alpha-quartz SiO2 (P3221), Al on Si's site next to interstitial H, charge 0 by r²SCAN -> q$_{Bader}$(Si) averaged over 2 atoms 3.9 Å from the defect center 3.23 e
Si(100)-(2×1) with two H atoms per dimer, one at each end, surface Si atom (bonded to 3 Si, and to O of the adsorbate; level with the adsorbate-free surface's top heavy atom) beside reacted HCHO (turned into CH3O (with H from the slab, on Si)), surface coverage 0.85 nm⁻² by r2SCAN on r2SCAN+rVV10 geometries (remark: other products may be lower) -> atoms-in-molecules (AIM) charge on Si in the ground state 0.94 e, final-state partial charge on Si from Bader analysis, including the charge of the core hole -0.23 e
β-Si3N4 (P63/m), interstitial Au, charge -1, atom: Si with 4 N at 1.73 to 1.74 Å, 4.0 Å from the defect by r²SCAN -> QTAIM atomic charge of Si in the ground state 3.08 e, defect-induced change in the Bader charge on silicon 0.00 e